Al-site Ag in wurtzite aluminium nitride (P63mc) (q = -2) was studied in r²SCAN (remark: such values missed their lab check, which had only other elements), where its Al 2p binding-energy shift from the defect-free crystal in the initial-state approximation (average of 3 atoms 3.0 Å from the defect center) equals -1.02 eV, its Al 2p binding-energy shift from the defect-free crystal in the initial-state approximation (average of 6 atoms 3.1 Å from the defect center) equals -1.17 eV and its Al 2p binding-energy shift from the defect-free crystal in the initial-state approximation (average of 2 atoms 3.2 Å from the defect center) equals -1.13 eV.

bond scission in a free Sc(NH2) molecule yielding Sc and NH2 was studied in PBE0-D3(BJ)//ωB97X-D3(BJ) (remark: not checked against measurements), where its bond dissociation energy at 0 K equals 3.64 eV.

The reaction [C2H5O]* + HfI4 → I* + [C2H5O]HfI3 at a full inhibitor layer of ethanol (bound by EtOH + OH* → C2H5O* + H2O; 5.9 per nm²) on amorphous HfO2 surface with an OH density of 6.7 nm⁻² (surface cell area 1.19 nm², p = 10 Pa) was studied in transition-state theory on HSE06-D3(BJ)//r²SCAN+rVV10 (remark: not checked against measurements; in the adsorbed product the ligand only bridges to the surface; one patch of a glass that a learned potential made; other bonds change too; with estimated vibrations), where its decadic logarithm of the rate constant for release of the gaseous product from the surface in s⁻¹ at 250 °C equals 10.7.

The reaction Si-C + H2 → Si-H + H-C of one molecule with one Si-C bond in a-SiBCN (8 at.% H, Si28B24N54C8H10 supercell) (at the top of the barrier for cleaving one typical 1.9 Å bond between the attacked Si center with 3 N and 1 C ligands and a leaving C connected to 2 B and 2 Si at 99, 107 and 119 degrees to that bond) was studied in r²SCAN+rVV10 (remark: the glass is a bond-switching model; other bonds change too), where its attacked-Si Bader charge equals 3.01 e, its atoms-in-molecules (AIM) net charge of the leaving carbon equals -2.44 e, its AIM charge on the attacking hydrogen atom from the reactant molecule equals -0.40 e and its transferred-H Bader charge equals 0.05 e.

an isolated slab with 5 metal-atom layers built from bulk P21/c Hf0.5Zr0.5O2 in the (111) orientation (Hf and Zr occupying alternate planes, relaxed in-plane cell vectors, as-cleaved areas used, adsorbate-free) was studied in LDA on r²SCAN+rVV10 geometries (remark: not checked against measurements), where its surface energy (mean of both faces) equals 1.47 J m⁻², its energy above the bulk monoclinic (P21/c) polymorph equals 450.8 meV per cation and its absolute difference in E_vac between the top and bottom surfaces equals 0.01 eV.

Within GGA-PBEsol, cubic aluminium (Fm-3m) is found to have a cohesion energy of 3.81 eV atom⁻¹. In experiments on it, the cohesive energy is 326 kJ/mol (fcc, heat of atomization).

monoclinic ZrO2, space group P21/c, with Te substituted on 3.12% of the cation sublattice (zero stress, one Zr31TeO64 special quasirandom structure (SQS)) was studied in LDA (remark: not checked against measurements), where its total energy difference with respect to the polar Pca2_1 polymorph equals -40.4 meV per formula unit.

Within PBEsol (partly with r²SCAN force constants) + T-matrix and Boltzmann transport, S on P's site in zinc-blende AlP (F-43m) (charge +1, no free-carrier scattering, 1e20 defects/cm³) (remark: the same calculation in r2SCAN missed its lab check on dopants that give free carriers; the defect's scattering is probably a little low) is found to have an average phonon-defect scattering rate at 1 THz due to force-constant changes only of 0.0032 ns⁻¹, an average phonon-defect scattering rate at 1.5 THz due to force-constant changes only of 0.019 ns⁻¹, an average phonon-defect scattering rate at 2 THz due to force-constant changes only of 0.080 ns⁻¹, an average phonon-defect scattering rate at 3 THz due to force-constant changes only of 1.4 ns⁻¹, an average phonon-defect scattering rate at 4 THz due to force-constant changes only of 7.5 ns⁻¹ and an average phonon-defect scattering rate at 6 THz due to force-constant changes only of 4.5 ns⁻¹.

Within rev-vdW-DF2, the band of the Al-O stretch of OH bonded to two Al (mixed with the motion of the slab's own bonds; 3 modes per cell) at the reacting site after the step O-H* + HfI4 → O-HfI3* + HI on OH-terminated α-Al2O3(0001) with 15.3 bridging OH nm⁻² (A_cell = 1.4 nm²) (remark: such values missed their lab check in r2SCAN+rVV10; the product may have lower forms; less sure, as it couples to atoms that were held) is found to have a harmonic freq. (intensity-weighted avg.) of 670 cm-1.

Within r²SCAN, an O atom (bonded to 1 Ga and 2 Zn; 3.22 Å from the defect) at an O vacancy (charge +2; the missing O was bonded to 1 In and 2 Ga; nearest metals Ga at 2.2 Å, In at 2.5 Å, Ga at 2.7 Å, Ga at 3.2 Å and In at 3.7 Å) in a-InGaZnO4 model prepared by cooling at 3 K/ps (remark: not checked against measurements; a learned potential made the glass; includes a lasting rearrangement of the glass; without the cell's charged background, about 0.2 eV higher per unit of positive charge; with the core hole its sign may differ) is found to have an initial-state O 1s core-level binding energy shift relative to the O average in the defect-free film of -0.09 eV and a change in the atom's initial-state O 1s binding energy on introducing the defect of -0.04 eV.

orthorhombic Lu2ReC2 (Pnma) (geometry optimized at the r²SCAN level, axis convention b < a < c) was studied in LAK + Boltzmann transport with a constant mean free path (remark: the same calculation in r2SCAN missed its lab check), where its Hall carrier concentration nH at 295 K (from the magnitude of the mean RH) equals 1.65 ×10²² cm⁻³ and its Hall mobility at 295 K divided by the mean free path in nm equals 1.53 cm2/V·s.

the transition state of the gas-phase ligand exchange SiH3N(CH3)2 + Al(CH3)3 → SiH3CH3 + Al(N(CH3)2)(CH3)2 (singlet-state reaction) was studied in ωB97X-D3(BJ), where its magnitude of the imaginary vibrational frequency equals 290 cm-1, its length of the extra silicon-aluminum bond connecting the two reaction partners equals 2.79 Å, its Mayer bond order of the additional Si–Al bond between the two reactants equals 0.16 and its sum of Hirshfeld charges on the atoms of the first reactant equals -0.01 e.